Simulation summary

1. 4H-SiC, conduction-band electrons: r2SCAN + SOC Seebeck coefficient at 900 K (doping 1e+18 per cm³) -646 μV/K, Seebeck coefficient at 900 K (doping 1e+19 per cm³) -449 μV/K, Seebeck coefficient at 900 K (doping 1e+20 per cm³) -262 μV/K, Seebeck coefficient at 900 K (doping 1e+21 per cm³) -116 μV/K
2. Sc₃O₃(PO₄) (space group R3m), mobile holes (h⁺): r2SCAN + SOC Seebeck coefficient at 900 K (doping 1e+18 per cm³) 857 μV/K, Seebeck coefficient at 900 K (doping 1e+19 per cm³) 659 μV/K, Seebeck coefficient at 900 K (doping 1e+20 per cm³) 460 μV/K, Seebeck coefficient at 900 K (doping 1e+21 per cm³) 263 μV/K
3. ordered Ge₀.₅Si₀.₅O₂ (space group P3₁21), mobile holes (h⁺): r2SCAN + SOC (remark: The holes are so heavy that they may hop rather than move in bands, which the calculation assumes) Seebeck coefficient at 900 K (doping 1e+18 per cm³) 883 μV/K, Seebeck coefficient at 900 K (doping 1e+19 per cm³) 685 μV/K, Seebeck coefficient at 900 K (doping 1e+20 per cm³) 486 μV/K, Seebeck coefficient at 900 K (doping 1e+21 per cm³) 288 μV/K
4. In₂HfS₃ (space group P2₁/m), conduction-band electrons: r2SCAN + SOC (remark: The undoped crystal's own electrons and holes change the coefficient by 10 μV/K or more up to 10¹⁹ per cm³ at 300 K, up to 10²⁰ at 600 K and up to 10²⁰ at 900 K, and the second set's often at heavier doping and lower temperature too. Those values hang on the gap, and on giving electrons and holes the same relaxation time. r2SCAN usually makes a gap too narrow. HSE06 gives these bands a gap of 0.11 eV) Seebeck coefficient at 900 K (doping 1e+18 per cm³) -35 μV/K, Seebeck coefficient at 900 K (doping 1e+19 per cm³) -45 μV/K, Seebeck coefficient at 900 K (doping 1e+20 per cm³) -120 μV/K, Seebeck coefficient at 900 K (doping 1e+21 per cm³) -91 μV/K
5. Sr₂ZnPN (space group P2₁/m), mobile holes (h⁺): r2SCAN + SOC Seebeck coefficient at 900 K (doping 1e+18 per cm³) 604 μV/K, Seebeck coefficient at 900 K (doping 1e+19 per cm³) 415 μV/K, Seebeck coefficient at 900 K (doping 1e+20 per cm³) 222 μV/K, Seebeck coefficient at 900 K (doping 1e+21 per cm³) 50 μV/K
6. La₅AgS₈ (space group I4̄), conduction-band electrons: r2SCAN + SOC Seebeck coefficient at 900 K (doping 1e+18 per cm³) -649 μV/K, Seebeck coefficient at 900 K (doping 1e+19 per cm³) -451 μV/K, Seebeck coefficient at 900 K (doping 1e+20 per cm³) -261 μV/K, Seebeck coefficient at 900 K (doping 1e+21 per cm³) -116 μV/K
7. half-Heusler HfIrSb (space group F4̄3m), mobile holes (h⁺): r2SCAN + SOC Seebeck coefficient at 900 K (doping 1e+18 per cm³) 660 μV/K, Seebeck coefficient at 900 K (doping 1e+19 per cm³) 465 μV/K, Seebeck coefficient at 900 K (doping 1e+20 per cm³) 275 μV/K, Seebeck coefficient at 900 K (doping 1e+21 per cm³) 130 μV/K
8. Cd₃SiO₅ (space group P4/nmm), mobile holes (h⁺): HSE06 + SOC Seebeck coefficient at 900 K (doping 1e+18 per cm³) 837 μV/K, Seebeck coefficient at 900 K (doping 1e+19 per cm³) 639 μV/K, Seebeck coefficient at 900 K (doping 1e+20 per cm³) 441 μV/K, Seebeck coefficient at 900 K (doping 1e+21 per cm³) 248 μV/K
9. ordered Mg₀.₇₅Hg₀.₂₅Se (space group Pmn2₁), conduction-band electrons: HSE06 + SOC Seebeck coefficient at 900 K (doping 1e+18 per cm³) -435 μV/K, Seebeck coefficient at 900 K (doping 1e+19 per cm³) -243 μV/K, Seebeck coefficient at 900 K (doping 1e+20 per cm³) -90 μV/K
10. δ-Mg(BH₄)₂, conduction-band electrons: r2SCAN + SOC Seebeck coefficient at 900 K (doping 1e+18 per cm³) -576 μV/K, Seebeck coefficient at 900 K (doping 1e+19 per cm³) -378 μV/K, Seebeck coefficient at 900 K (doping 1e+20 per cm³) -191 μV/K
11. YAgSe₂ (space group P4̄2₁m), conduction-band electrons: r2SCAN + SOC Seebeck coefficient at 900 K (doping 1e+18 per cm³) -573 μV/K, Seebeck coefficient at 900 K (doping 1e+19 per cm³) -379 μV/K, Seebeck coefficient at 900 K (doping 1e+20 per cm³) -214 μV/K, Seebeck coefficient at 900 K (doping 1e+21 per cm³) -132 μV/K
12. Na4P4O12·4H2O (space group P-1), holes: HSE06 + SOC (remark: The holes are so heavy that they may hop rather than move in bands, which the calculation assumes) Seebeck coefficient at 900 K (doping 1e+18 per cm³) 814 μV/K, Seebeck coefficient at 900 K (doping 1e+19 per cm³) 616 μV/K, Seebeck coefficient at 900 K (doping 1e+20 per cm³) 417 μV/K, Seebeck coefficient at 900 K (doping 1e+21 per cm³) 218 μV/K
13. BaPdF4 (space group I4/mcm), holes: r2SCAN + SOC (remark: The undoped crystal's own electrons and holes change the coefficient by 10 μV/K or more up to 10¹⁸ per cm³ at 900 K, and the second set's often at heavier doping and lower temperature too. Those values hang on the gap, and on giving electrons and holes the same relaxation time. r2SCAN usually makes a gap too narrow. HSE06 gives these bands a gap of 3.75 eV; The holes are so heavy that they may hop rather than move in bands, which the calculation assumes) Seebeck coefficient at 900 K (doping 1e+18 per cm³) 838 μV/K, Seebeck coefficient at 900 K (doping 1e+19 per cm³) 653 μV/K, Seebeck coefficient at 900 K (doping 1e+20 per cm³) 454 μV/K, Seebeck coefficient at 900 K (doping 1e+21 per cm³) 253 μV/K
14. GaGeSe (space group R-3m), holes: r2SCAN + SOC (remark: The undoped crystal's own electrons and holes change the coefficient by 10 μV/K or more up to 10¹⁸ per cm³ at 900 K, and the second set's often at heavier doping and lower temperature too. Those values hang on the gap, and on giving electrons and holes the same relaxation time. r2SCAN usually makes a gap too narrow. HSE06 gives these bands a gap of 0.98 eV) Seebeck coefficient at 900 K (doping 1e+18 per cm³) 296 μV/K, Seebeck coefficient at 900 K (doping 1e+19 per cm³) 394 μV/K, Seebeck coefficient at 900 K (doping 1e+20 per cm³) 215 μV/K, Seebeck coefficient at 900 K (doping 1e+21 per cm³) 80 μV/K
15. AgTaO(SeO₃)₂ (space group Cmcm), conduction-band electrons: r2SCAN + SOC Seebeck coefficient at 900 K (doping 1e+18 per cm³) -759 μV/K, Seebeck coefficient at 900 K (doping 1e+19 per cm³) -561 μV/K, Seebeck coefficient at 900 K (doping 1e+20 per cm³) -363 μV/K, Seebeck coefficient at 900 K (doping 1e+21 per cm³) -173 μV/K
16. CaRu2As2 (space group I4/mmm), holes: HSE06 + SOC Seebeck coefficient at 900 K (doping 1e+18 per cm³) -2 μV/K, Seebeck coefficient at 900 K (doping 1e+19 per cm³) -2 μV/K, Seebeck coefficient at 900 K (doping 1e+20 per cm³) -2 μV/K, Seebeck coefficient at 900 K (doping 1e+21 per cm³) -2 μV/K